- the aqueous conversion of [Mn(C2H3O2)(H2O)5]²⁺ (octahedral, quintet, ligand bound by 1 carboxyl O) to [Mn(C2H4O2)(OH)(H2O)4]²⁺ (octahedral, quintet, ligand bound by 1 carboxyl O, protonated at carboxyl O), balanced by liquid water; ligand, in any protonation state: acetate: ωB97M-V/SMD//B3LYP-D4 with no outer waters (remark: not checked against measurements) standard Gibbs energy change at 25 °C -11.4 kJ/mol
- a-SiO₂ with 4.1 surface OH sites per nm², band of the Si-O stretch of O bonded to Hf and Si (one mode per cell) at the reacting site after the step O-H* + O-Hf(OMe)3* → (O)2Hf(OMe)2* + MeOH (earlier: Hf(OMe)4 monomer binds at O-H and loses OMe as MeOH), 1.5 nm² cell: PBEsol (remark: not checked against measurements; one small patch, and a learned potential made the glass; the product may have lower forms) infrared intensity (per cell, field normal to the surface) 20 km/mol